Computed values

a-InGaZnO<sub>4</sub> at a low density of 5.24 g/cm³, Zn atom (bonded to 3 O; to 4 O without the defect; 2.56 Å from the defect) at an O vacancy (charge 0; the missing O was bonded to 2 Ga and 1 Zn; nearest metals Ga at 1.6 Å, Ga at 1.7 Å, Zn at 2.6 Å, Ga at 3.3 Å and Zn at 3.5 Å)
functional: DFT-r2SCAN
remark: such values missed their lab check; a learned potential made the glass
electric quadrupole interaction constant C_Q(⁶⁷Zn): 44.9 MHz
EFG asymmetry parameter η: 0.80